Computed values

According to PET-OMat-S+D3(BJ) (machine-learned potential), SnZnSe2 (R3m) has a bulk modulus B0 of 28 GPa.
According to GGA-PBEsol, BaSrTiSnO6 (Pmmm) has a ΔEf of -2.77 eV per atom.
According to WC, CaRh2 (Fd-3m) has a density of states within about 0.4 eV of the Fermi energy of 1.029 states/eV per atom.
At the r2SCAN meta-GGA level, Zr4CN3 (P2/m) shows a cell length a of 5.524 Å, a lattice parameter b of 3.212 Å, a lattice parameter c of 5.556 Å, a crystallographic density Dx of 7.056 g/cc, an average nearest-neighbor distance of 2.303 Å and an average bond length from C to its 6 closest atoms of 2.299 Å.
According to PET-OMat-S+D3(BJ) (machine-learned potential), BiSbSeTe2 (P2/m) has a lowest zone-center optical phonon frequency (negative if imaginary) of 43.88 cm-1.
At the revPBE level, the (11-20) surface plane of SrLaGe4 (P6/mmm) (6.6-Å-thick slab) shows a workfunction of 3.26 eV.
According to PET-MAD-S 1.6 (machine-learned potential), In3PAsSb (Imm2) has a lowest zone-center optical phonon frequency (negative if imaginary) of 47.22 cm-1.
At the GGA-PBE level, Sn2GeSiC2N8 (Pm) (remark: doubtful) shows a CBM effective mass of 0.43 m_0.